Computed values

1. Ni$_2$CoV$_3$(PO$_4$)$_6$ [#1]: r²SCAN+U electrons per atom (filled shells, P 3p) 1.0, band centre from the valence band top (filled shells, P 3p) -6.70 eV, electrons per atom (filled shells, O 2p) 5.0, band centre from the valence band top (filled shells, O 2p) -4.52 eV
2. C$_5$H$_4$BrClCuN [#14]: hybrid DFT (HSE06) computed band gap 2.75 eV
3. Mg2AgAu5 [Pbam]: DFT (r2SCAN) plasma frequency 7.22 eV, rms Fermi velocity 11.0 ×10⁵ m/s, resistivity times mean free path 10.8 ×10⁻¹⁶ Ω m², lowest plasma frequency 7.12 eV, highest plasma frequency 7.38 eV, resistivity times mean free path along best axis 10.4 ×10⁻¹⁶ Ω m²
4. BaEu2Si3O10 [P21/m]: hybrid DFT (HSE06) computed least direct gap 3.38 eV
5. Mg$_2$RhPd [#123]: DFT (r2SCAN) energy of formation -0.63 eV/atom
6. Sr$_2$Rh$_3$PdAs$_4$ [#115]: DFT (r2SCAN) electrons per atom (filled shells, Rh 4d) 8.4, band centre from the Fermi level (filled shells, Rh 4d) -2.68 eV, electrons per atom (filled shells, Pd 4d) 9.3, band centre from the Fermi level (filled shells, Pd 4d) -3.44 eV, electrons per atom (filled shells, As 4s) 1.7, band centre from the Fermi level (filled shells, As 4s) -11.69 eV
7. Mg2Ni6BC [Fm-3m]: DFT (r2SCAN) states at the Fermi level per eV per atom of its element (Ni 3d) 0.96, states at the Fermi level per eV per atom of its element (B 2p) 0.51, states at the Fermi level per eV per atom of its element (C 2p) 0.56
8. NbMnRuRh [F-43m]: r²SCAN + SOC orbital moments (spins along a, Mn) 0.010 μB, orbital moments (spins along a, Ru) 0.006 μB, orbital moments (spins along a, Rh) 0.024 μB
9. Ba$_2$Pt$_4$Zn$_3$Ga [#115]: DFT (r2SCAN) colour CIELAB (L*) 80, colour CIELAB (a*) 4, colour CIELAB (b*) 12, colour CIELAB (C*) 13
10. YAg5S4 [Immm]: DFT (r2SCAN) hole mass (along b) 0.42 m_e, hole mass (along c) 1.4 m_e, hole mass (along a) 2.0 m_e
11. AlSiPS [#156]: r²SCAN+rVV10 shifted to the HSE06 gap computed onset above band gap 1.06 eV, onset of direct absorption at 10 per μm 3.26 eV, direct absorption at 589 nm 0.00 per μm, efficiency of an ideal solar cell 0.5 μm thick by direct absorption 4.2 %
12. bismuth scandate [#161]: GW (G₀W₀@r²SCAN) computed band gap 4.57 eV
13. Ti2Ni2Ag [P4/mbm]: DFT (r2SCAN) states at the Fermi level per eV per atom of its element (Ti 3d) 1.30, states at the Fermi level per eV per atom of its element (Ni 3d) 0.39, states at the Fermi level per eV per atom of its element (Ag 4d) 0.15
14. La$_4$Zn$_3$Sn [#166]: DFT (r2SCAN) reflectance (450 nm) 57 %, reflectance (550 nm) 57 %, reflectance (633 nm) 57 %, reflectance (650 nm) 57 %
15. YbAgSe$_2$ [#19]: r²SCAN+rVV10 nearest neighbours (Ag–Se) 2.66 Å, nearest neighbours (Yb–Se) 2.84 Å
16. C$_{11}$H$_{14}$N$_2$O$_4$S [#4]: r²SCAN+rVV10 shifted to the HSE06 gap refractive index at 589 nm (at 28° from a) 1.69, refractive index at 589 nm (along b) 1.69, refractive index at 589 nm (at 19° from c) 1.91
17. Ba3Sc2ZrO9 [P-3m1]: DFT (r2SCAN) plasma frequency 1.75 eV, rms Fermi velocity 1.88 ×10⁵ m/s, resistivity times mean free path 32.3 ×10⁻¹⁶ Ω m², lowest plasma frequency 1.36 eV, highest plasma frequency 1.91 eV, resistivity times mean free path along best axis 27.7 ×10⁻¹⁶ Ω m²
18. V$_4$MoMn [#123]: DFT (r2SCAN) unscreened plasma energy of free electrons 4.95 eV, least unscreened plasma energy over polarisations 2.72 eV, lowest plasmon 11.37 eV, plasmonic quality −ε1/ε2 at 633 nm 0.00, sunlight absorbed by an opaque piece 36 %, daylight through a 10 nm film 15 %
19. Na$_2$Li$_2$NiTeO$_6$ [#5]: r²SCAN+U mean Bader charge (Na) 0.86 e, mean Bader charge (Li) 0.91 e, mean Bader charge (Ni) 1.29 e, mean Bader charge (Te) 3.34 e, mean Bader charge (O) -1.36 e
20. FeAu$_2$InO$_6$ [#15]: r²SCAN+U shear modulus 47.1 GPa, Young's modulus 129 GPa, Poisson ratio 0.37, density 9.05 g/cm³, hydrostatic bulk modulus 156 GPa, universal anisotropy index 4.5
21. CuAg$_3$Zn$_4$ [#123]: DFT (r2SCAN) permittivity at 633 nm (ε1) -11, permittivity at 633 nm (ε2) 5.5
22. Sc$_8$MnGa$_2$ [#71]: DFT (r2SCAN) nearest neighbours (Sc–Ga) 2.88 Å, nearest neighbours (Sc–Mn) 2.97 Å, nearest neighbours (Sc–Sc) 3.01 Å
23. C$_9$H$_{14}$Cl$_2$OTi [#4]: hybrid DFT (HSE06) computed band gap 3.93 eV
24. ZnRu$_2$O$_6$ [#150]: DFT (r2SCAN) elastic constant (C11) 369 GPa, elastic constant (C12) 166 GPa, elastic constant (C13) 174 GPa, elastic constant (C33) 284 GPa, elastic constant (C44) 155 GPa, elastic constant (C14) -0.2 GPa
25. LaZrAu2Ga2 [P-6m2]: DFT (r2SCAN) field gradient Vzz (La) -8.26 ×10²¹ V/m², field gradient's asymmetry (La) 0.00, quadrupole coupling size (La) 41.2 MHz, highest NQR line (La) 8.82 MHz, field gradient Vzz (Zr) 0.03 ×10²¹ V/m², field gradient Vzz (Ga) 6.61 ×10²¹ V/m²
26. Zn$_2$Te$_2$O$_7$ [#1]: DFT (r2SCAN) mean Bader basin volume (Zn) 10.0 Å³, mean Bader basin volume (Te) 14.1 Å³, mean Bader basin volume (O) 14.2 Å³
27. CrPO4 [Imma]: r²SCAN+U gap slope with pressure 40.6 meV/GPa, computed gap slope with log volume -4.89 eV, computed least direct gap slope with log volume -4.95 eV, log moment slope with log volume 0.12, hydrostatic bulk modulus 120 GPa
28. Lu$_7$Pd$_2$Te$_2$ [#44]: DFT (r2SCAN) reflectance (450 nm) 35 %, reflectance (550 nm) 46 %, reflectance (633 nm) 50 %, reflectance (650 nm) 51 %
29. PrCdTl [P63/mmc]: DFT (r2SCAN) site moments without 4f moments (Pr) 0.14 μB
30. ZrMn$_6$Sn$_4$Ge$_2$ [#191]: DFT (r2SCAN) mean Bader basin volume (Zr) 15.8 Å³, mean Bader basin volume (Mn) 13.0 Å³, mean Bader basin volume (Sn) 22.8 Å³, mean Bader basin volume (Ge) 19.5 Å³
31. copper uranate [#14]: r²SCAN+U mean Bader basin volume (Cu) 10.2 Å³, mean Bader basin volume (U) 14.4 Å³, mean Bader basin volume (O) 13.5 Å³
32. DyNiSn [P-62m]: DFT (r2SCAN) states at the Fermi level per eV per atom of its element (Dy 5d) 0.36, states at the Fermi level per eV per atom of its element (Ni 3d) 0.30, states at the Fermi level per eV per atom of its element (Sn 5s) 0.023, states at the Fermi level per eV per atom of its element (Sn 5p) 0.18